Calculated properties

- Zr2PtNiGe4 (Pm), neutral Ni-on-Ge antisite (next to 3 Ge, 2 Ni, 1 Pt and 3 Zr), 32-atom cell: r2SCAN meta-GGA density of states within about 0.4 eV of the Fermi energy 0.424 states/eV per atom
- Cu7Pt4Co (P2/m): r2SCAN+rVV10 density of states within about 0.4 eV of the Fermi energy 0.481 states/eV per atom, electron spin polarization in an energy window around E_F -13.48 %, highest spin magnetic moment among all atomic sites 2.184 Bohr magnetons
- Ir3Y5 (P63/mcm), Ta dopant on an Y site (14-fold site), 1/20 substitution: DFT (PBEsol) density of states within about 0.4 eV of the Fermi energy 0.740 states/eV per atom
- NiAl8Fe3Zr6 (C2), two solute atoms near each other: HSE06 hybrid DFT (remark: not the ground state) density of states within about 0.4 eV of the Fermi energy 0.493 states/eV per atom, electron spin polarization in an energy window around E_F 18.25 %, total magnetic moment per cell 10.3 Bohr magnetons, highest spin magnetic moment among all atomic sites 3.154 Bohr magnetons
- Al3PtTi2 (Imma): DFT (PBEsol) density of states within about 0.4 eV of the Fermi energy 0.632 states/eV per atom
- Ta5Ti2 (I4/mmm), neutral Ta vacancy (next to 13 Ta and 1 Ti), 35 atoms per supercell: r2SCAN meta-GGA density of states within about 0.4 eV of the Fermi energy 1.339 states/eV per atom
- Al4Au3Sr2Sb (P-4m2), In dopant on an Au site (4-fold site), 1/12 substitution: vdW-DF3-opt2 density of states within about 0.4 eV of the Fermi energy 0.402 states/eV per atom
- La4Te7 (Cmm2), I dopant on a Te site (5-fold site), 1/21 substitution: r2SCAN meta-GGA density of states within about 0.4 eV of the Fermi energy 0.170 states/eV per atom